Compound	Symmetry	Case	Functional	Remark	Energy of substitution [eV]
La2AgGa10	C2/m	Zn substituting for Ga (site 1 of 4), 1 in 40	HSE	-	-0.10
tetragonal Sn3Te	P4/mmm	point defect S_Te, substituted fraction x = 1/8	WC	doubtful: it includes the strain energy of another functional's geometry	-0.23
Pt3S2Se2Te2	P3m1	N substituting for Se (site 1 of 2), 1 in 8	r2SCAN+D3(BJ)	-	3.52
orthorhombic MgB7	Imma	point defect Hg_B (site 1 of 5), substituted fraction x = 1/28	GGA-PBEsol	-	7.10
Ru	-	point defect Zn_Ru, substituted fraction x = 1/36	r2SCAN+SOC	doubtful: it includes the strain energy of another functional's geometry	0.47
monoclinic Pt3Ni5	C2/m	point defect Fe_Ni (next to 9 Ni and 3 Pt), substituted fraction x = 1/15	HSE	doubtful: the cells may be in different spin or electronic states, so their differences needn't come from the stated change	-0.32
tetragonal Sc2VRh5B2	P4/mbm	point defect Mo_V, substituted fraction x = 1/4	r²SCAN	-	1.34
RbK3Cu2As2	Pm	Zn substituting for Cu, 1 in 8	r2SCAN+D3(BJ)	doubtful	0.43
Ca2NiSn2	C2/m	Al substituting for Sn (9-fold site), 1 in 12	r2SCAN+rVV10	-	1.11
tetragonal ordered BaMg0.75Zn0.25	P4/mmm	point defect Ga_Zn, substituted fraction x = 1/4	r2SCAN+SOC	doubtful: it includes the strain energy of another functional's geometry	-0.49
hexagonal HfAuIn	P-6m2	point defect Ag_Au, substituted fraction x = 1/12	r2SCAN+rVV10	-	0.67
delafossite AgInO2	R-3m	point defect Zr_Ag, substituted fraction x = 1/16	r²SCAN	-	-1.58